| Crystal | Symmetry | Case | Method | Remark | Density of states within about 0.4 eV of the Fermi level [states/eV per atom] |
|---|---|---|---|---|---|
| TaSi2C3 | Cm | Sc substituting for Ta (site 2 of 2), 1 in 6 | DFT (r2SCAN) | - | 0.198 |
| CaGeN | P4/nmm | neutral Ge vacancy, 24-atom cell | TPSS | - | 0.198 |
| hexagonal HfMoN2 | P-6m2, hexagonal | Hf-site W, 25% W | DFT-PBEsol | - | 0.450 |
| orthorhombic TiTaAl4 | Cmcm, orthorhombic | - | hybrid DFT (HSE06) | - | 0.328 |
| Hf3TiSe6Te2 | P2/m | - | optB88-vdW | - | 0.312 |
| hexagonal Nb2WMoSe8 | P-6m2, hexagonal | neutral W-on-Nb antisite, 36-atom cell | rev-vdW-DF2 | - | 0.392 |
| trigonal TaWC | P-3m1, trigonal | Ta-site Nb (site 2 of 2), 25% Nb | DFT (r2SCAN) | - | 0.339 |
| tetragonal MgIn2Ga9 | P4/mmm, tetragonal | - | DFT (r2SCAN) | doubtful: it relaxed to a cell whose proportions differ from the given one's by over 8% | 0.398 |